Simulation summary

A-La2O3, Si–vacancy defect pair (Si_La–V_La), charge -1, spin 1/2, about C1 symmetry, nucleus: La with 7 O at 2.37 to 3.04 Å, 3.04 Å from the atom with the most spin
functional: HSE06
remark: this charge is never the stable one; the isotropic part lacks core polarization
lanthanum-139 principal hyperfine constant closest to zero: -2.19 MHz
intermediate-magnitude principal value of the ¹³⁹La hyperfine tensor: -2.30 MHz
largest-magnitude principal value of the ¹³⁹La hyperfine tensor: 2.67 MHz